ZrBr in R-3m by r²SCAN+rVV10 => absorption of a small sphere in water (400 to 700 nm) 9.5 μm²/μm³, absorption of a small sphere in water (700 to 1350 nm) 3.7 μm²/μm³
TiZn<sub>2</sub>Ga in P4/mmm, no. 123 by DFT (r2SCAN) => absorption of a small sphere in water (400 to 700 nm) 14 μm²/μm³, absorption of a small sphere in water (700 to 1350 nm) 6.5 μm²/μm³
Ti2Rh3Al in P-3m1 by DFT (r2SCAN) => absorption of a small sphere in water (400 to 700 nm) 10 μm²/μm³, absorption of a small sphere in water (700 to 1350 nm) 5.6 μm²/μm³
Zn<sub>8</sub>GaAl<sub>6</sub> in P-3, no. 147 by DFT (r2SCAN) => absorption of a small sphere in water (400 to 700 nm) 3.8 μm²/μm³, absorption of a small sphere in water (700 to 1350 nm) 1.0 μm²/μm³
Sc<sub>2</sub>RhAg in P4/mmm, no. 123 by DFT (r2SCAN) => absorption of a small sphere in water (400 to 700 nm) 23 μm²/μm³, absorption of a small sphere in water (700 to 1350 nm) 7.7 μm²/μm³
BaSr<sub>3</sub>Nb<sub>4</sub>O<sub>12</sub> in P4/mmm, no. 123 by DFT (r2SCAN) => absorption of a small sphere in water (400 to 700 nm) 12 μm²/μm³, absorption of a small sphere in water (700 to 1350 nm) 52 μm²/μm³
Pd<sub>6</sub>SnTeS in I4mm, no. 107 by DFT (r2SCAN) => absorption of a small sphere in water (400 to 700 nm) 22 μm²/μm³, absorption of a small sphere in water (700 to 1350 nm) 4.2 μm²/μm³
Ba<sub>2</sub>RhPdIn<sub>4</sub> in Amm2, no. 38 by DFT (r2SCAN) => absorption of a small sphere in water (400 to 700 nm) 21 μm²/μm³, absorption of a small sphere in water (700 to 1350 nm) 7.3 μm²/μm³